Simulation summary

Q: What does RPBE//rev-vdW-DF2 give for the reaction MoH2Cp2* → MoHCp2* + H* on Mo(110) precovered with 1.1 (Cp) per nm² (1.75 nm² cell) (remark: it may split as it lands; the barrier may be far too high, as the path may not begin at the reactant's lowest pose; only an estimate, as no saddle converged)?
A: The activation barrier from the adsorbed reactant is 0.20 eV.

Q: What does rev-vdW-DF2 give for the reaction SiN(C(CH3)(NCH3))(CH3)* → Me-amd* + Si* on Ru(0001) (Me-amd: N,N'-dimethylacetamidinate) (remark: this method missed its lab check)?
A: The activation barrier from the adsorbed reactant is 0.33 eV.